DFT results

Calculations on strontium pyroniobate (space group Cmc2$_1$) with DD-r2SCANH with spin-orbit coupling yield a computed band gap of 5.10 eV. Experimentally, Sr2Nb2O7 (Cmc21) has a band gap of 3.9 eV (layered perovskite).

With TASK, we obtain for Li$_5$NaS$_6$Zn$_3$ (space group P31m) a computed band gap of 3.85 eV.